First-principles data

| crystal | system | theory | H-I distance (forming bond) [Å] | H-I Mayer bond order (forming bond) |
|---|---|---|---|---|
| Ti(CH3O)2I2 + CH3OH → Ti(CH3O)3I + HI protolysis transition state in the gas phase | on the singlet potential energy surface | ωB97X-D3(BJ) | 1.80 | 0.69 |